Task: estimate the r2SCAN+rVV10 result for ZnO (wurtzite), Be content 41.7% of cation sites (stress-free, one quasi-random Zn28Be20O48 cell, single domain) (remark: not checked against measurements).
Answer: elastic stiffness C11 266 GPa, elastic stiffness C12 131 GPa, elastic stiffness C13 119 GPa, elastic stiffness C33 281 GPa and elastic stiffness C44 61 GPa

Task: estimate the PBEsol result for (Na, Al)-codoped w-ZnO with Na on 16.7% and Al on 16.7% of cation sites (stress-free, one quasi-random Zn32Na8Al8O48 cell, single domain) (remark: not checked against measurements; the gap is narrow, which makes responses unsure).
Answer: elastic stiffness C11 166 GPa, elastic stiffness C12 95 GPa, elastic stiffness C13 83 GPa, elastic stiffness C33 158 GPa and elastic stiffness C44 35 GPa

Q: What does PBEsol give for ZrO₂, polar orthorhombic Pca21 structure, O sublattice 1.56% vacant with no charge compensation ((111) film at 0% biaxial strain, Zr32O63 cell, single domain, axis 1 the long one and 3 along the polarization as counted from fluorite) (remark: not checked against measurements)?
A: The elastic stiffness C11 is 366 GPa, the elastic stiffness C22 is 368 GPa, the elastic stiffness C33 is 345 GPa, the elastic stiffness C23 is 121 GPa, the elastic stiffness C13 is 112 GPa and the elastic stiffness C12 is 148 GPa.

Task: estimate the HSE06 result for Ga₀.₇₅Sc₀.₂₅N (wurtzite), In content 16.7% of cation sites (stress-free, one quasi-random Ga28Sc12In8N48 cell, single domain) (remark: not checked against measurements).
Answer: elastic stiffness C11 284 GPa, elastic stiffness C12 132 GPa, elastic stiffness C13 115 GPa, elastic stiffness C33 254 GPa and elastic stiffness C44 76 GPa

Task: estimate the r²SCAN result for Sm-doped polar orthorhombic ZrO₂ (Pca2₁) with Sm on 12.5% of cation sites and charge-compensating vacancies on 3.12% of O sites (stress-free, one quasi-random Zr28Sm4O62 cell, single domain, axis 1 the long one and 3 along the polarization as counted from fluorite) (remark: not checked against measurements; a more distorted form of the stress-free polar phase is lower).
Answer: elastic stiffness C11 313 GPa, elastic stiffness C22 353 GPa, elastic stiffness C33 369 GPa, elastic stiffness C23 133 GPa, elastic stiffness C13 111 GPa and elastic stiffness C12 130 GPa

Q: What does PBEsol give for polar orthorhombic (Pca21) Hf₀.₅Zr₀.₅O₂ with Ge on 9.38% of the cation sites (stress-free, one quasi-random Zr15Hf14Ge3O64 cell, single domain, axis 1 the long one and 3 along the polarization as counted from fluorite) (remark: not checked against measurements)?
A: The elastic stiffness C11 is 288 GPa, the elastic stiffness C22 is 371 GPa, the elastic stiffness C33 is 379 GPa, the elastic stiffness C23 is 135 GPa, the elastic stiffness C13 is 95 GPa and the elastic stiffness C12 is 118 GPa.

Q: What does HSE06 give for (Mg, V)-codoped w-AlN with Mg on 4.17% and V on 2.08% of cation sites (stress-free, one quasi-random Al45Mg2VN48 cell, single domain) (remark: not checked against measurements)?
A: The elastic stiffness C11 is 390 GPa, the elastic stiffness C12 is 139 GPa, the elastic stiffness C13 is 111 GPa, the elastic stiffness C33 is 356 GPa and the elastic stiffness C44 is 118 GPa.

Task: estimate the HSE06 result for AlN (wurtzite, overall cation-site occupancy: Mg 25%, Zr 25%, dopants in full columns along c) (stress-free, Al24Mg12Zr12N48 cell, single domain) (remark: not checked against measurements).
Answer: elastic stiffness C11 286 GPa, elastic stiffness C12 145 GPa, elastic stiffness C13 117 GPa, elastic stiffness C33 203 GPa and elastic stiffness C44 104 GPa